DFT results

Crystal & Symmetry & Method & Mass density [g/cm^3] & Decomposition energy (negative if stable) [meV per atom] & Cohesion energy [eV atom⁻¹] & Electronic DOS g(E$_{F}$) [per eV per atom] \\
\hline
Sc$_{3}$NbP$_{4}$ & Pm$\bar{3}$m, #221 & r²SCAN & 4.09 & 108 & 5.44 & 0.36 \\
Sc$_{2}$W$_{2}$C$_{3}$N & R$\bar{3}$m, #166 & r²SCAN & 9.70 & 79 & 7.20 & 0.34 \\